Computed values

ordered HfTe0.75Se1.25, freestanding sheet by PBE (remark: doubtful: the cell and its end members may not have kept one structure) => energy of mixing from HfSe2 and HfTe2 as such sheets 6.735 meV/atom